Computed values

[r2SCAN+rVV10//rev-vdW-DF2] dissociation of SiClN(C(CH₃)(NCH(CH₃)₂))(CH(CH₃)₂)* into SiN(C(CH₃)(NCH(CH₃)₂))(CH(CH₃)₂)* and Cl* on Co/Si-terminated CoSi₂(110) (remark: not checked against measurements): ΔrE for separately adsorbed species = -0.60 eV
[optB88-vdW//rev-vdW-DF2] reaction Al(EtCp)I* → AlI* + (EtCp)* on Al-terminated NiAl(100) (remark: this method puts whole depositions too far uphill; an adsorbate's ring lies on the surface, and has nearly left its metal): ΔrE for separately adsorbed species = -0.94 eV
[rev-vdW-DF2] decomposition of SiI₃N(CH₃)₂* to N(CH₃)₂* + SiI₃* on the Si-terminated (101̄1) facet of hexagonal-phase MoSi₂ (remark: not checked against measurements; the surface itself rearranges; an adsorbate has partly split): ΔrE for separately adsorbed species = -1.29 eV
[RPBE//r2SCAN+rVV10] bare (101̄0)-oriented GaN substrate, etch step SOCl2(g) → Cl (on 1 Ga) + SOCl (on 1 Ga and 1 N) (SOCl2 breaking its S-Cl bond), 0.99 nm² surface cell (remark: not checked against measurements; a lower product lies off this path): relative energy of the product (separated reactants = 0) = -2.30 eV
[rev-vdW-DF2] the reaction Hf(NH3)I4* → Hf(NH3)I3* + I* on Hf/N-terminated HfN(100) (remark: this method puts whole depositions too far uphill): ΔrE for separately adsorbed species = 0.41 eV
[optB88-vdW//rev-vdW-DF2] transfer of one hydrogen atom from HCOOH* to the surface, leaving COOH*, on Rh(111) initially covered with 1.9 EtCp groups/nm², surface cell area 1.57 nm² (remark: not checked against measurements): ΔrE for separately adsorbed species = -0.61 eV
[r2SCAN+rVV10] glassy SiO_x at x = 1.5 (Si₄₄O₆₆ structural model), reaction Si-O + HCl → Si-Cl + H-O of one molecule with one Si-O bond, at a typical bond of length 1.63 Å, where the Si under attack has 3 O and 1 Si neighbors and the departing O has 2 Si, at 146° to the bond (remark: this method missed its lab check on reaction energies; the glass is a bond-switching model; the attacked bond doesn't fully break): ΔE_rxn (vs. free molecule + empty glass, negative = favourable) = 1.08 eV
[optB88-vdW//rev-vdW-DF2] the reaction Ta(CH3O)5(NH3)* → Ta(CH3O)4(NH3)* + CH3O* on N-terminated ε-TaN(10-11) (remark: this method puts whole depositions too far uphill): ΔrE for separately adsorbed species = -1.60 eV